DFT results

When Al(C2H5)Br2(ads) → Al(C2H5)Br(ads) + Br(ads) on Al-terminated D023-ZrAl3(110) is calculated with harmonic transition-state theory on r2SCAN+rVV10//rev-vdW-DF2 (remark: the same calculation in rev-vdW-DF2 missed its lab check on barriers), the base-10 logarithm of the forward reaction rate constant in s⁻¹ at 200 °C is 12.0, the base-10 logarithm of the forward reaction rate constant in s⁻¹ at 300 °C is 12.1, the base-10 logarithm of the forward reaction rate constant in s⁻¹ at 400 °C is 12.1, the 300 °C reverse rate constant per site at unit coverages, log10(k/s⁻¹) is 10.8 and the log10 of the reactive sticking coefficient at 300 °C is 0.0.
When Hf-site Si adjacent to Hf-site La (Si(Hf)–La(Hf)) in monoclinic HfO2 (space group P2_1/c) (charge -1, C1 symmetry, local vibrational mode: the highest of 3, mainly a stretch of O-Si) is calculated with r2SCAN (remark: its lab check passed, but had no case like this; the structure may be metastable in r2SCAN), the change in harmonic wavenumber when the defect's silicon-28 atom is replaced by silicon-30 is -5.0 1/cm and the change in harmonic vibrational frequency on ¹⁸O labelling of one ¹⁶O lying 1.63 Å from the Si of the defect is -39.4 1/cm.
When an O atom (bonded to 3 In; 3.40 Å from the defect) at an O vacancy with one H 2.8 Å away (charge -1; as H on metal; the missing O was bonded to 2 In and 1 Zn; the metals nearest to the vacant site are In at 1.8 Å, Zn at 1.9 Å, In at 2.5 Å, Zn at 2.7 Å and In at 3.6 Å) in amorphous indium zinc oxide with an atomic In:Zn ratio of 5:1 is calculated with HSE06 on r2SCAN geometries (remark: such values missed their lab check; a learned potential made the glass; it may ionize in a larger cell; metals trap two of the electrons, and in HSE06 such forms are almost never as stable as charge +1; the sign means little, as η is near 1), the NQCC C_Q for ¹⁷O is 3.38 MHz.
We ran r2SCAN with HSE06 band edges on Ti on Al's site in rhombohedral LaAlO3 (space group R-3c) (in the growth that favours it most, with chemical potentials relative to the elements of -0.74 eV for Ti and -1.19 eV for Al) (remark: not checked against measurements) and found that its ΔE_f(q = +1) with the Fermi energy at the VBM is -3.79 eV, its ΔE_f(q = 0) with the Fermi energy at the VBM is 0.54 eV, its ΔE_f(q = -1) with the Fermi energy at the VBM is 5.78 eV and its formation energy with the Fermi level at midgap is -1.13 eV.